DFT results

crystal; space group; case; theory; remark; result
orthorhombic HfVTi2O8; #65; +0.8% uniaxial strain along [100]; PBEsol; -; "largest single-site spin moment (m_max) 0.862 μB; E(ε) − E(0) 0.744 meV per atom; stress along the uniaxial loading direction (positive for tension) 3.109 GPa"
GeSb2Te4; -; sheet, on the lattice of SnSb2Te4; LDA; -; computed Eg 0.60 eV
rhombohedral Bi2RuFeO6; #146; +0.8% uniaxial strain along [0001]; CHGNet 0.3.0 (machine-learned potential); -; "E(ε) − E(0) 0.119 meV per atom; stress along the uniaxial loading direction (positive for tension) 0.364 GPa"
orthorhombic CaBe3Co; #63; -; PBE; -; largest single-site spin moment (m_max) 0.000 μB
KTiOTe; Pmm2; -; PBEsol; -; "N(E) within ~0.2 eV of EF 0.624 states/eV per atom; ⟨vF⟩ 1.878 10⁵ m/s; electron spin polarization in an energy window around EF 82.85 %; largest single-site spin moment (m_max) 0.781 μB"
Sb2STe2; R3m; +2.25% biaxial strain in the (0001) plane, other dimensions held; HSE06@PBE; -; computed lowest direct bandgap 0.674 eV
rhombohedral MnHfO3; #148; -; PBEsol; doubtful; hole conductivity effective mass (directional harmonic mean) 4.882 m₀
Mo2Co21C6; Fm-3m; -; PBE; -; lattice parameter a 10.34 Å